Simulation summary

Calculations on substitutional Nb at the Hf site in an amorphous HfO2 stack between TiN(001) electrodes with 5.2 extra O/nm² (mixed N/O site (1 N, 7 O), 2.6 Å from the electrode's outermost plane at interface 1, 8.6×10¹³ cm⁻²) with r2SCAN (remark: one site in one model; not checked against measurements) yield a formation energy at the electrode's Fermi level (against bcc Nb and hcp Hf) of 2.63 eV.

Calculations on N substituting for O in a stack of amorphous SiO2 sandwiched between TaN(001) electrodes, with 4.0 nm⁻² of excess O (N = 8.0×10¹³ cm⁻², a-SiO2 site coordinated to 2 Si, 9.5 Å from the electrode's outermost plane at interface 1) with HSE06 (remark: one site in one model; not checked against measurements) yield an E_f(E_F,electrode) relative to molecular N2 and molecular O2 of 5.25 eV.

Calculations on Nb on Hf's site in a stack of monoclinic HfO2(010) between Mo(110) electrodes (2.4 Å from the electrode's outer plane at interface 1, at a site bonded to 1 Mo + 5 O, 9.4×10¹³ per cm²) with LAK (remark: one site in one model; includes another atom's leaving its site; not checked against measurements) yield a formation energy at the electrode's Fermi level (against bcc Nb and hcp Hf) of 2.00 eV.

With r2SCAN, we obtain for W on Mo's site in a stack of amorphous Al2O3 between Mo(110) electrodes with 6.2 more O per nm² (in the electrode's outer plane at interface 1, at a site bonded to 6 Mo + 3 O, 8.9×10¹³ per cm²) (remark: one site in one model; not checked against measurements) a formation energy at the electrode's Fermi level (against bcc W and bcc Mo) of 0.31 eV.